| formula | theory | remark | Si–C distance in the transition state, breaking bond [Å] | imaginary frequency of the transition state (magnitude, rigid slab) [cm^-1] | Bader charge on the adsorbate in the transition state (net) [e] | ZPE correction to E_a,fwd [eV] |
|---|---|---|---|---|---|---|
| reaction cyclo[CH(SiH)CHCHCHCH]* → (Cp)* + SiH* on Si/Ti-terminated Ti5Si3(0001) | rev-vdW-DF2 | the program warned about an electronic state | 2.44 | 199 | -1.11 | -0.05 |